Calculated properties

* Li2SnSe3 (No. 9): r²SCAN and r²SCAN+rVV10 (remark: signs depend on the cell's orientation) linear EO (Pockels) coefficient r33 -5.29 pm/V, linear EO (Pockels) coefficient r11 -2.38 pm/V, linear EO (Pockels) coefficient r53 -2.19 pm/V, linear EO (Pockels) coefficient r13 1.54 pm/V, linear EO (Pockels) coefficient r21 1.13 pm/V, linear EO (Pockels) coefficient r42 1.01 pm/V
* V2O5 (Fdd2): r2SCAN meta-GGA (remark: signs depend on the cell's orientation) linear EO (Pockels) coefficient r42 -4.83 pm/V, linear EO (Pockels) coefficient r33 -4.19 pm/V, linear EO (Pockels) coefficient r51 -3.81 pm/V, linear EO (Pockels) coefficient r23 -1.56 pm/V, linear EO (Pockels) coefficient r13 -0.98 pm/V